DFT results

Interstitial Na in Ag4CdGe2S7 in Cc was studied in the study of a defect (r²SCAN, against HSE06's band edges), where its ΔHf of the defect at EF = E_VBM + Eg/2 in its most favorable growth limit equals 0.50 eV and its energy to form the interstitial from its elemental reservoir at a mid-gap Fermi level equals -1.60 eV.